With HSE, we obtain for ordered ZrVSi0.5Ge0.5 [I4mm] a density of states within about 0.2 eV of the Fermi level of 0.357 states/eV per atom. Calculations on Nb7Ni [R-3m] with HSE (remark: doubtful: it includes the strain energy of another functional's geometry) yield a formation energy of 0.0 eV/atom. Calculations on Zr2MoGe2 [P4/mbm] (in the Ti2MoGe2 lattice) with r²SCAN+D3(BJ)-ATM yield a theoretical band gap of 0.0 eV. Calculations on CuInSe2 (copper indium selenide) [Cmmm] (67% unlike-species pairs, P2/m ordering) with r²SCAN (remark: doubtful: it includes the strain energy of another functional's geometry) yield an energy relative to the R-3m order of 23.34 meV/atom. Calculations on ordered In0.75Al0.25As [R-3m] (in the In3AlP4 lattice) with r²SCAN yield a mean distance to the nearest neighbour of 2.670 Å and a mean distance from the As site to its 6 nearest neighbours of 2.696 Å. With LDA, we obtain for Ba2TiSnS6 [P4mm] (remark: doubtful: it relaxed to a cell whose proportions differ from the given one's by over 8%) a formation energy of -1.6 eV/atom. Calculations on Sr2BiI [P4/mmm] (P2/m order with 67% unlike pairs) with WC (remark: doubtful: it includes the strain energy of another functional's geometry) yield an energy relative to the R-3m order of 46.81 meV/atom. With r²SCAN, we obtain for Rh4AuMg3 [Cmmm] a volume of 15 Å³/atom. With PBEsol+DMFT, we obtain for FePtSe [P-3m1] (in the FeNiSe lattice) a largest lasting moment of a d shell in the paramagnet of 2.417 μB and a largest instantaneous moment of a d shell of 2.678 μB. With HSE, we obtain for Ti5MoRu4 [P4/mmm] (shear strain of +3% between the [001] and [110] directions) a density of states within about 0.2 eV of the Fermi level of 0.365 states/eV per atom, an energy relative to the unstrained cell of 2.804 meV/atom and a shear stress of 2.262 GPa. Calculations on YRuZn4 [F-43m] with WC yield a density of states within about 0.2 eV of the Fermi level of 0.622 states/eV per atom. With HSE, we obtain for Ir5NiCu4 [P3m1] a formation energy of 0.1 eV/atom. Calculations on Ni3AgSn3 [Cm] (in the Ni3CuSn3 lattice) with HSE12s yield a density of states within about 0.2 eV of the Fermi level of 0.349 states/eV per atom. With r²SCAN+D3(BJ), we obtain for P (elemental phosphorus) [R-3m] a lattice constant a of 8.094 Å, a lattice constant c of 10.80 Å, a density of 2.015 g/cm³ and a mean distance to the nearest neighbour of 2.182 Å. As measured, P (yellow (white) phosphorus, I-43m) has a density of 1.82 g/cm³ (293 K). With HSE06+D3, we obtain for C6F8O4 [P-1] (uniaxially strained by +1.5% along [100]) a lattice constant a of 4.549 Å, a lattice constant b of 5.252 Å, a lattice constant c of 9.973 Å, a density of 2.125 g/cm³, a mean distance to the nearest neighbour of 1.301 Å and a shortest distance from O to its first shell of neighbours of 1.195 Å. With MVS, we obtain for Ca3OTe2 [P-3m1] a hole mass (harmonic mean over directions) of 0.402 m_e.